With PBEsol on rescaled r2SCAN geometries, we obtain for a freestanding 1.9-nm-thick (110)-oriented thin film of RuAl (ruthenium aluminide) [#221] (9 atomic layers, 300 K, current along [001]) (remark: not checked against measurements; functionals differ widely on its moments) a ballistic conductance per unit width G/W of 30.0 G₀/nm, a ballistic conductance per unit area of 1.23 ×10¹⁵ S/m², a bulk-normalized ballistic conductance per area of 0.958 and a conductivity relative to bulk at the same constant relaxation time of 0.762. Calculations on a free-standing 1.12 nm thick (111) film of IrAl [Pm-3m] (13 atomic layers, both faces Al-terminated, 300 K, current along [1-21]) with r²SCAN (remark: not checked against measurements) yield a ballistic conductance per unit width G/W of 7.70 G₀/nm, a ballistic conductance per unit area of 0.531 ×10¹⁵ S/m², a bulk-normalized ballistic conductance per area of 1.72 and a conductivity relative to bulk at the same constant relaxation time of 1.33. Calculations on a free-standing 4.1 nm thick (0001) film of Os [P63/mmc] (19 atomic layers, 300 K, current along [11-20]) with PBEsol on rescaled r2SCAN geometries (remark: not checked against measurements; a lower magnetic state may have been missed) yield a ballistic-limit G/W (chemical potential shift Δμ = -0.2 eV) of 63.3 G₀/nm, a ballistic-limit G/W (chemical potential shift Δμ = -0.1 eV) of 64.0 G₀/nm, a ballistic-limit G/W (chemical potential shift Δμ = +0.1 eV) of 66.3 G₀/nm and a ballistic-limit G/W (chemical potential shift Δμ = +0.2 eV) of 68.2 G₀/nm. Calculations on a freestanding 4.04-nm-thick (100)-oriented thin film of Ir (iridium) [#225] (21 atomic layers, 300 K, current along [001]) with PBEsol + non-self-consistent spin-orbit coupling on rescaled r2SCAN geometries (remark: not checked against measurements; a lower magnetic state may have been missed) yield a ballistic conductance per unit width G/W of 83.2 G₀/nm, a ballistic conductance per unit area of 1.60 ×10¹⁵ S/m², a bulk-normalized ballistic conductance per area of 0.822 and a conductivity relative to bulk at the same constant relaxation time of 0.673. With r²SCAN, we obtain for a freestanding 0.72-nm-thick (110)-oriented thin film of Al$_3$Sc (scandium trialuminide) [#221] (5 atomic layers, both faces Al-terminated, with 4.2 Cl atoms/nm² adsorbed in an ordered layer on the top face, 300 K, current along [1-10]) (remark: not checked against measurements) a ballistic conductance per unit width G/W of 4.58 G₀/nm, a ballistic conductance per unit area of 0.492 ×10¹⁵ S/m², a bulk-normalized ballistic conductance per area of 0.860, a conductivity relative to bulk at the same constant relaxation time of 0.578 and a G$_{bal}$/G$_{bal}$,clean along the same crystal direction of 0.754. Calculations on a free-standing 0.72 nm thick (100) film of NiAl [Pm-3m] (5 atomic layers, both faces Al-terminated, with 6.1 O atoms/nm² adsorbed in an ordered layer on the top face, 300 K, current along [010]) with PBEsol on rescaled r2SCAN geometries (remark: not checked against measurements) yield a ballistic conductance per unit width G/W of 7.97 G₀/nm, a ballistic conductance per unit area of 0.862 ×10¹⁵ S/m², a bulk-normalized ballistic conductance per area of 0.867 and a conductivity relative to bulk at the same constant relaxation time of 0.601. With PBEsol on rescaled r2SCAN geometries, we obtain for a freestanding 0.59-nm-thick (001)-oriented thin film of NbAs (niobium arsenide) [#109] (4 atomic layers, unlike faces with the top one Nb-terminated, with 8.3 H atoms/nm² adsorbed in an ordered layer on the top face, 300 K, current along the less conductive in-plane <100> axis) (remark: not checked against measurements; functionals differ widely on its moments) a ballistic conductance per unit width G/W of 2.98 G₀/nm, a ballistic conductance per unit area of 0.395 ×10¹⁵ S/m², a bulk-normalized ballistic conductance per area of 7.27, a conductivity relative to bulk at the same constant relaxation time of 3.03 and a G$_{bal}$/G$_{bal}$,clean along the same crystal direction of 0.630. With RPBE on rescaled r2SCAN geometries, we obtain for a freestanding 1.12-nm-thick (111)-oriented thin film of CoSi$_2$ (cobalt disilicide) [#225] (11 atomic layers, both faces Si-terminated and cut 1.53 Å above the next Si layer, 300 K, current along [10-1]) (remark: not checked against measurements) a ballistic-limit G/W (chemical potential shift Δμ = -0.2 eV) of 11.2 G₀/nm, a ballistic-limit G/W (chemical potential shift Δμ = -0.1 eV) of 10.1 G₀/nm, a ballistic-limit G/W (chemical potential shift Δμ = +0.1 eV) of 10.1 G₀/nm and a ballistic-limit G/W (chemical potential shift Δμ = +0.2 eV) of 9.77 G₀/nm. With r²SCAN, we obtain for a free-standing 1.37 nm thick (111) film of Mo [Im-3m] (15 atomic layers, 300 K, current along [1-21]) (remark: not checked against measurements) a ballistic-limit G/W (chemical potential shift Δμ = -0.2 eV) of 10.8 G₀/nm, a ballistic-limit G/W (chemical potential shift Δμ = -0.1 eV) of 8.71 G₀/nm, a ballistic-limit G/W (chemical potential shift Δμ = +0.1 eV) of 7.54 G₀/nm and a ballistic-limit G/W (chemical potential shift Δμ = +0.2 eV) of 6.98 G₀/nm. Calculations on a freestanding 2.99-nm-thick (0001)-oriented thin film of Ru (ruthenium metal) [#194] (14 atomic layers, with 7.9 O atoms/nm² adsorbed in an ordered layer on the top face, 300 K, current along [1-100]) with PBEsol on rescaled r2SCAN geometries (remark: not checked against measurements; a slightly lower magnetic state may exist) yield a ballistic conductance per unit width G/W of 51.6 G₀/nm, a ballistic conductance per unit area of 1.35 ×10¹⁵ S/m², a bulk-normalized ballistic conductance per area of 0.951, a conductivity relative to bulk at the same constant relaxation time of 0.744 and a G$_{bal}$/G$_{bal}$,clean along the same crystal direction of 0.911. With RPBE on rescaled r2SCAN geometries, we obtain for a freestanding 0.76-nm-thick (100)-oriented thin film of Rh (rhodium metal) [#225] (4 atomic layers, with 6.9 H atoms/nm² adsorbed in an ordered layer on the top face, 300 K, current along [001]) (remark: not checked against measurements; functionals differ widely on its moments) a ballistic-limit G/W (chemical potential shift Δμ = -0.2 eV) of 17.6 G₀/nm, a ballistic-limit G/W (chemical potential shift Δμ = -0.1 eV) of 19.8 G₀/nm, a ballistic-limit G/W (chemical potential shift Δμ = +0.1 eV) of 14.9 G₀/nm and a ballistic-limit G/W (chemical potential shift Δμ = +0.2 eV) of 12.6 G₀/nm. Calculations on a freestanding 2.98-nm-thick (0001)-oriented thin film of WC (tungsten carbide) [#187] (21 atomic layers, both faces W-terminated, 300 K, current along [1-100]) with RPBE on rescaled r2SCAN geometries (remark: not checked against measurements) yield a ballistic-limit G/W (chemical potential shift Δμ = -0.2 eV) of 15.6 G₀/nm, a ballistic-limit G/W (chemical potential shift Δμ = -0.1 eV) of 14.2 G₀/nm, a ballistic-limit G/W (chemical potential shift Δμ = +0.1 eV) of 10.4 G₀/nm and a ballistic-limit G/W (chemical potential shift Δμ = +0.2 eV) of 9.29 G₀/nm. Calculations on a freestanding 0.62-nm-thick (111)-oriented thin film of Cu (copper) [#225] (3 atomic layers, with 9 F atoms/nm² adsorbed in an ordered layer on the top face, 300 K, current along [1-21]) with RPBE on rescaled r2SCAN geometries (remark: not checked against measurements) yield a ballistic conductance per unit width G/W of 7.53 G₀/nm, a ballistic conductance per unit area of 0.917 ×10¹⁵ S/m², a bulk-normalized ballistic conductance per area of 0.855, a conductivity relative to bulk at the same constant relaxation time of 0.660 and a G$_{bal}$/G$_{bal}$,clean along the same crystal direction of 0.821. Calculations on a free-standing 0.44 nm thick (11-20) film of TaN [P-6m2] (3 atomic layers, 300 K, current along [0001]) with r²SCAN (remark: not checked against measurements; magnetic here, unlike the bulk, perhaps spuriously) yield a ballistic-limit G/W (chemical potential shift Δμ = -0.2 eV) of 4.36 G₀/nm, a ballistic-limit G/W (chemical potential shift Δμ = -0.1 eV) of 4.63 G₀/nm, a ballistic-limit G/W (chemical potential shift Δμ = +0.1 eV) of 4.74 G₀/nm and a ballistic-limit G/W (chemical potential shift Δμ = +0.2 eV) of 5.03 G₀/nm. With r²SCAN, we obtain for a freestanding 3.1-nm-thick (100)-oriented thin film of Au (gold) [#225] (15 atomic layers, 300 K, current along [001]) (remark: not checked against measurements) a ballistic-limit G/W (chemical potential shift Δμ = -0.2 eV) of 32.5 G₀/nm, a ballistic-limit G/W (chemical potential shift Δμ = -0.1 eV) of 33.0 G₀/nm, a ballistic-limit G/W (chemical potential shift Δμ = +0.1 eV) of 33.1 G₀/nm and a ballistic-limit G/W (chemical potential shift Δμ = +0.2 eV) of 33.4 G₀/nm. With RPBE on rescaled r2SCAN geometries, we obtain for a freestanding 0.85-nm-thick (001)-oriented thin film of TiSi$_2$ (titanium disilicide) [#70] (with a the shortest axis and c the longest, 4 atomic layers, 300 K, current along [100]) (remark: not checked against measurements) a ballistic-limit G/W (chemical potential shift Δμ = -0.2 eV) of 5.77 G₀/nm, a ballistic-limit G/W (chemical potential shift Δμ = -0.1 eV) of 6.37 G₀/nm, a ballistic-limit G/W (chemical potential shift Δμ = +0.1 eV) of 8.82 G₀/nm and a ballistic-limit G/W (chemical potential shift Δμ = +0.2 eV) of 9.87 G₀/nm. With r²SCAN, we obtain for a freestanding 1.28-nm-thick (100)-oriented thin film of NiSi (nickel monosilicide) [#62] (20 atomic layers, both faces Si-terminated and cut 0.87 Å above the next Ni layer, 300 K, current along [010]) (remark: not checked against measurements) a ballistic conductance per unit width G/W of 8.52 G₀/nm, a ballistic conductance per unit area of 0.516 ×10¹⁵ S/m², a bulk-normalized ballistic conductance per area of 0.911 and a conductivity relative to bulk at the same constant relaxation time of 0.595. With PBEsol + non-self-consistent spin-orbit coupling on rescaled r2SCAN geometries, we obtain for a freestanding 0.66-nm-thick (112)-oriented thin film of NbP (niobium phosphide) [#109] (6 atomic layers, unlike faces with the top one Nb-terminated, 300 K, current along [11-1]) (remark: not checked against measurements; functionals differ widely on its moments) a ballistic conductance per unit width G/W of 3.13 G₀/nm, a ballistic conductance per unit area of 0.372 ×10¹⁵ S/m², a bulk-normalized ballistic conductance per area of 10.6 and a conductivity relative to bulk at the same constant relaxation time of 5.58. Calculations on a freestanding 0.23-nm-thick (110)-oriented thin film of MoSi$_2$ (molybdenum disilicide) [#139] (1 atomic layer, 300 K, current along [1-10]) with r²SCAN (remark: not checked against measurements; magnetic here, unlike the bulk, perhaps spuriously) yield a ballistic conductance per unit width G/W of 4.90 G₀/nm, a ballistic conductance per unit area of 1.68 ×10¹⁵ S/m², a bulk-normalized ballistic conductance per area of 14.9, a conductivity relative to bulk at the same constant relaxation time of 21.7 and a majority-spin ballistic conductance fraction G$_{maj}$/(G$_{maj}$ + G$_{min}$) of 45 %. Calculations on a freestanding 3.99-nm-thick (110)-oriented thin film of CoAl (cobalt aluminide) [#221] (20 atomic layers, 300 K, current along [001]) with r2SCAN on rescaled PBEsol geometries (remark: not checked against measurements) yield a ballistic-limit G/W (chemical potential shift Δμ = -0.2 eV) of 22.0 G₀/nm, a ballistic-limit G/W (chemical potential shift Δμ = -0.1 eV) of 23.2 G₀/nm, a ballistic-limit G/W (chemical potential shift Δμ = +0.1 eV) of 26.4 G₀/nm and a ballistic-limit G/W (chemical potential shift Δμ = +0.2 eV) of 34.3 G₀/nm. With RPBE on rescaled r2SCAN geometries, we obtain for a freestanding 1.15-nm-thick (111)-oriented thin film of Al (aluminum) [#225] (5 atomic layers, with 7.3 Cl atoms/nm² adsorbed in an ordered layer on the top face, 300 K, current along [10-1]) (remark: not checked against measurements; the adsorbed atoms are so close that they probably repel and overlap) a ballistic-limit G/W (chemical potential shift Δμ = -0.2 eV) of 13.7 G₀/nm, a ballistic-limit G/W (chemical potential shift Δμ = -0.1 eV) of 13.0 G₀/nm, a ballistic-limit G/W (chemical potential shift Δμ = +0.1 eV) of 14.8 G₀/nm and a ballistic-limit G/W (chemical potential shift Δμ = +0.2 eV) of 14.4 G₀/nm. Calculations on a freestanding 0.7-nm-thick (110)-oriented thin film of Ta (tantalum metal) [#229] (3 atomic layers, with 6.5 Cl atoms/nm² adsorbed in an ordered layer on the top face, 300 K, current along [1-1-1]) with RPBE on rescaled r2SCAN geometries (remark: not checked against measurements) yield a ballistic-limit G/W (chemical potential shift Δμ = -0.2 eV) of 8.90 G₀/nm, a ballistic-limit G/W (chemical potential shift Δμ = -0.1 eV) of 9.30 G₀/nm, a ballistic-limit G/W (chemical potential shift Δμ = +0.1 eV) of 8.89 G₀/nm and a ballistic-limit G/W (chemical potential shift Δμ = +0.2 eV) of 9.12 G₀/nm. With r²SCAN, we obtain for a free-standing 0.8 nm thick (0001) film of MoP [P-6m2] (5 atomic layers, both faces Mo-terminated, with 5.5 N atoms/nm² adsorbed in an ordered layer on the top face, 300 K, current along [1-100]) (remark: not checked against measurements) a ballistic-limit G/W (chemical potential shift Δμ = -0.2 eV) of 6.20 G₀/nm, a ballistic-limit G/W (chemical potential shift Δμ = -0.1 eV) of 5.51 G₀/nm, a ballistic-limit G/W (chemical potential shift Δμ = +0.1 eV) of 3.88 G₀/nm and a ballistic-limit G/W (chemical potential shift Δμ = +0.2 eV) of 5.09 G₀/nm. With r2SCAN on rescaled PBEsol geometries, we obtain for a free-standing 1.4 nm thick (111) film of Co [Fm-3m] (7 atomic layers, 300 K, current along [10-1]) (remark: not checked against measurements) a ballistic conductance per unit width G/W of 21.1 G₀/nm, a ballistic conductance per unit area of 1.15 ×10¹⁵ S/m², a bulk-normalized ballistic conductance per area of 0.885, a conductivity relative to bulk at the same constant relaxation time of 0.864 and a majority-spin ballistic conductance fraction G$_{maj}$/(G$_{maj}$ + G$_{min}$) of 50 %.